DFT results

Crystal & Symmetry & Functional & Remark & Formation energy per atom [eV/atom] \\
\hline
tetragonal KBa$_2$BiO & P4/mmm & BLYP+D3 & - & -1.7 \\
cubic CaMgAgEu & F$\bar{4}$3m & HSE06 hybrid DFT & not the ground state & -0.1 \\
Heusler TiRu2Sn & Fm-3m & SevenNet-l3i5 (machine-learned potential) & - & -0.6 \\
monoclinic Zn$_4$AsPN$_6$ & Cm & PET-OMAD-S (machine-learned potential) & - & -0.3 \\
Mg3Zn4O7 & R3m & optB88-vdW & doubtful: it includes the strain energy of another functional's geometry & -2.2 \\
rhombohedral BaZrS$_3$ & R$\bar{3}$c & r2SCAN meta-GGA & - & -2.2 \\
tetragonal SrNi$_2$Si$_2$N & I4/mmm & DFT-LDA & doubtful: it includes the strain energy of another functional's geometry & -0.9 \\
tetragonal ordered SrS$_{0.25}$Se$_{0.75}$ & P4/mmm & DFT-LDA & - & -2.2 \\
triclinic Ca$_2$TlInBr$_5$Cl & P1 & r2SCAN meta-GGA & - & -1.9 \\
hexagonal ScZr$_2$Ga$_6$ & P6/mmm & AM05 & doubtful: it includes the strain energy of another functional's geometry & -0.6 \\
hexagonal NiCu$_2$Sn$_2$ & P$\bar{6}$m2 & AM05 & - & -0.1 \\
tetragonal LaRhAsF & P4/nmm & r²SCAN+SOC & doubtful: it includes the strain energy of another functional's geometry & -2.2 \\